Computed values

Formula	Symmetry	Case	Method	Remark	Result
TaNBr₄* on the N-terminated ε-TaN(101̄1) surface	-	-	rev-vdW-DF2	this method missed its lab check; some starts fell apart, so it may be short-lived	formation energy relative to Ta(s), HBr(g), NH₃(g) and H₂(g) -8.76 eV
wurtzite AlN with Ca on 16.7% of the cation sites and Hf on 16.7% of the cation sites	-	(0001) film at +1% biaxial strain, one quasi-random Al32Ca8Hf8N48 cell	r2SCAN	the same calculation in r2SCAN+rVV10 missed its lab check	high-frequency relative permittivity ε∞ perpendicular to c 4.93; εzz^∞ (z ∥ c) 5.11
[Ca(C₂H₆O₇P₂)(H₂O)₅] dissolved in water	-	capped trigonal prismatic, singlet, ligand bound by 2 phosphoryl O, protonated at alcohol O and phosphoryl O ×2; ligand, in any protonation state: 1-hydroxyethane-1,1-diphosphonate	ωB97M-V/SMD//B3LYP-D4 with no outer waters	-	lowest Wiberg bond order from Ca to the ligand's phosphoryl O 0.07; highest Wiberg bond order from Ca to the ligand's phosphoryl O 0.08; smallest Ca–O(water) Wiberg bond index (WBI) 0.05; greatest Ca–Ow Wiberg index among the water ligands 0.06
AlCl₂ adsorbed on the Co (0001) facet	-	-	rev-vdW-DF2	this method missed its lab check; some starts fell apart, so it may be short-lived	ΔEf (vs. Al(s), HCl(g), H₂(g)) -3.49 eV
amorphous Al₂O₃ with 7.2×10¹⁴ OH/cm²	-	reaction C6H13S* + H* → HexSH at a full inhibitor layer of hexanethiol (bound by HexSH + OH* → C6H13S* + H2O; 4.5 per nm²), surface cell area 1.11 nm²	transition-state theory on r2SCAN+rVV10	this method missed its lab check on layers' densities and losses; one patch of a glass that a learned potential made; the slab has a lower form	Arrhenius Ea,fwd at 250 °C 0.96 eV; log₁₀(Af/s⁻¹) at 250 °C 13.4; decadic logarithm of the rate constant for the forward step in s⁻¹ at 250 °C 4.1; log kb (base 10, backward reaction, s⁻¹) at 250 °C 6.1; Arrhenius-form activation energy for release of the gaseous product from the surface at 250 °C 1.33 eV; log10 of the product desorption prefactor in s⁻¹ (250 °C) 19.3
hexagonal Ru (ruthenium)	P6₃/mmc	under [21̄1̄0] uniaxial compressive stress	RPBE	not checked against measurements; in r2SCAN an instability sets in before the peak	first-peak true compressive stress of the perfect crystal 110.7 GPa; compressive ε_eng at σ_peak 15.3 %
acetic acid adsorbed on hydroxylated rutile SnO2(110), with 4.7 terminal OH and 4.7 bridging OH per nm²	-	coverage 0.78 per nm², intact	RPBE-D3//r2SCAN+rVV10	not checked against measurements; depends on the slab's thickness	binding energy to the surface (negative if bound) -0.55 eV
Mo(110)-(2×1) with 0.5 ML of O in threefold hollow sites	-	N atom (bonded to 2 C, and to 2 Mo of the surface) of intact adsorbed pyridine, adsorbate coverage of 0.89 per nm²	r2SCAN ΔSCF on r2SCAN+rVV10 geometries	its lab check passed, but had no case like this	binding energy of the N 1s photoemission line (zero at the Fermi level, calibrated using one measured line) 399.29 eV
one Xe atom on free-standing monolayer h-BN with a four-atom hole (one N and its three neighbours) whose 6 rim atoms are replaced by O	-	-	transition-state theory on r2SCAN+rVV10	not checked against measurements; rough, by a factor of ten or more; no tunnelling	log10 of the permeation rate per pore in s⁻¹ from the gas at 1 bar and 25 °C -48.8; log10 of the permeation rate prefactor (s⁻¹ per pore, from the gas phase at 1 bar, 25 °C) 5.2; log10 of the permeation rate per pore in s⁻¹ from the gas at 1 bar and 400 °C -18.5; log10 of the permeation rate prefactor (s⁻¹ per pore, from the gas phase at 1 bar, 400 °C) 5.4
initially bare Cu(111), after adsorbing 6.1 Cl per nm²	-	0.66 nm² cell	r2SCAN+rVV10	from a provisional projection	pre-modification mean ICOHP of the Cu-Cu back bonds that survive, at surface Cu that becomes bonded to 1 added Cl -0.86 eV; post-modification mean ICOHP of surviving Cu-Cu back bonds at surface Cu bonded to 1 added Cl -0.81 eV
the Σ7 (321)[-111] symmetric tilt grain boundary in CsCl-type NiAl	-	-	RPBE	not checked against measurements	work of separation into two free surfaces 2.44 J/m^2
(001)-(2×1) surface of Si, clean away from the reaction site	-	reaction PH2* → PH* + H* (decomposition of an adsorbed fragment; the group's H moves to a surface Si atom that is two bonds from its site, and its P atom bonds to a surface Si atom that is two bonds from its site) at the two atoms of one dimer (Si-PH2 and Ge-H), 2.36 nm² supercell	transition-state theory on r2SCAN+rVV10	this method missed its lab check on barriers; a bare dimer is flat rather than buckled in some state; a spin crossing wasn't calculated; its electronic state is in doubt	log10 of the rate coefficient for crossing the barrier, in s⁻¹, at 400 °C 6.2; log10 of the rate coefficient for crossing the barrier, in s⁻¹, at 600 °C 7.7; log10 of the rate coefficient for crossing the barrier, in s⁻¹, at 800 °C 8.7; log10 of the rate coefficient for crossing the barrier, in s⁻¹, at 1000 °C 9.3
H-terminated Si(100)-(2×1), one H per surface dimer atom	-	reaction Si-H* + SiH2I2 → Si-I* + SiH3I, surface cell area 1.18 nm²	rev-vdW-DF2//r2SCAN+rVV10	not checked against measurements	final-state energy with products adsorbed, relative to reactants at infinite separation -0.53 eV; ΔE, separated reactants → separated products -0.28 eV; desorption energy of the gaseous by-product 0.25 eV
fluorinated w-ZnO(101̄0) (11.9 F/nm²)	-	ligand transfer F* + CCl4 → Cl* + CFCl3, which hands Cl to a top Zn atom (originally bonded to 4 F and 1 O), 1.34 nm² supercell	r2SCAN+rVV10	this method missed its lab check on barriers; a higher saddle may lie on the way; the product has a lower form; the surface is metastable, as it has a lower form	maximum energy climb along the path through desorption, from any state to a later one 0.69 eV
(Ca, Zr)-codoped AlN in the rocksalt structure (4.17% and 4.17% of cation sites, respectively)	-	zero stress, one Al₄₄Ca₂Zr₂N₄₈ special quasirandom structure (SQS)	r2SCAN+rVV10	-	effective CN of N 5.8; average length of bonds to N 2.043 Å
cubic Cu₂O (copper(I) oxide)	Pn3̄m	zinc atom occupying a copper lattice site, charge state +1	r2SCAN	such values missed their lab check	initial-state O 1s BE shift vs. the perfect crystal (avg. of 2 atoms, 1.9 Å from defect center) 0.86 eV; initial-state O 1s core-level shift ΔEB with respect to the perfect crystal for the atom at 3.5 Å from the defect centre 0.59 eV
rhombohedral ZnInGaO₄ (indium gallium zinc oxide)	R3m	beryllium atom occupying a zinc lattice site, direction-averaged, ordered cell, neutral charge state, n_def = 1×10^20 cm^-3	PBEsol (partly with r2SCAN force constants) + T-matrix and Boltzmann transport	the same calculation in r2SCAN missed its lab check; the real, disordered material conducts heat much less well; probably a little high, from the phonon mesh	relative reduction in κph (300 K) 9.4 %; Δ(1/κ) at 300 K 4.5 m K/kW
4H-SiC(0001), with one H on each top Si atom	-	bis(ethylcyclopentadienyl)ruthenium adsorbed, 0.98 nm² cell	r2SCAN+rVV10	not checked against measurements; crowded by its periodic images; on the hexagonally stacked one of this polytype's two terraces	molecular ΔE_ads (negative for binding) -0.61 eV
oxidation by aqueous HO₂⁻ of the Si-Si bond at a (100)-like SiF₂-Si edge site of the H-terminated Si10 cage model of silicon	-	reactants plus 3 explicit H2O, etchant conc. 1 M, multistep oxidative route	ωB97M-V/SMD//B3LYP-D4	this method missed its lab check	Eel(reactant complex) − Eel(separated reactants) -40.4 kJ/mol; adduct-intermediate electronic energy measured from the reactants at infinite separation -116.9 kJ/mol; electronic energy of the second transition state relative to the separated reactants (Si-O forms, Si-Si breaks, O-O breaks and H transfer) -86.5 kJ/mol; electronic energy of the post-reactive complex measured from the reactants at infinite separation -647.0 kJ/mol
α-quartz SiO₂(0001) surface with 9.7 geminal OH groups per nm²	-	etch step (*O)2Si(OH)2 + H2O(g) + H2O(g) → (*O)Si(OH)3 + *OH + H2O(g) (H2O breaking the Si-O back bond, with a second H2O as the proton's relay), cell area 1.44 nm²	HSE06-D3(BJ)//r2SCAN+rVV10 with a CCSD(T) cluster correction	r2SCAN+rVV10 missed its lab check on barriers	activation energy from the adsorbed state 2.12 eV; E(TS) − E(separated reactants) 1.09 eV; reverse barrier height measured from the adsorbed product state 0.69 eV
elementary step *Al(N(CH₃)₂) + *H → *Al + *HN(CH₃)₂ on the Al/Sc termination of Al₃Sc(111)	-	-	harmonic transition-state theory on r2SCAN+rVV10//rev-vdW-DF2	the same calculation in rev-vdW-DF2 missed its lab check on barriers; the saddle is only one stage's, and another may be higher; a lower path, on which other bonds change too, may exist; DFT didn't follow the whole path	log10 of the site-normalized forward rate constant in s⁻¹ at unit coverages, 200 °C -3.9; log10 of the site-normalized forward rate constant in s⁻¹ at unit coverages, 300 °C -1.0; log10 of the site-normalized forward rate constant in s⁻¹ at unit coverages, 400 °C 1.0; log10 of the site-normalized backward rate constant in s⁻¹ at unit coverages, 300 °C 2.4
Ca-Zr co-doped wurtzite GaN with 25% Ca and 25% Zr on the cation sites	-	unstressed, one Ga₂₄Ca₁₂Zr₁₂N₄₈ SQS, uniform polarity inversion across the flat-layer hexagonal state	r2SCAN	not checked against measurements	transition-state energy for polarization switching, relative to the initial polar state 136.2 meV per formula unit; total energy change on polarization reversal with the dopant configuration frozen -2.5 meV per formula unit; half of the polarisation reversal 2P_s along the c-axis 96.5 μC cm⁻²
H at an interstitial site in amorphous In-Ga-Zn oxide (In:Ga:Zn = 1:1:4 at. ratio)	-	N = 156 atoms, sample 5	r2SCAN	a learned potential made the glass; not checked against measurements	mean energy over all O sites relative to the most stable form found, charge +1 0.75 eV; SD of the energy over all O sites, q = +1 0.36 eV
zinc-blende AlN doped with 18.8% Zn on the cation sublattice and compensated by 6.25% vacancies on the N sublattice	-	zero stress, one Al₃₉Zn₉N₄₅ special quasirandom structure (SQS)	PBEsol	not checked against measurements	total energy relative to the wurtzite structure 73.7 meV per formula unit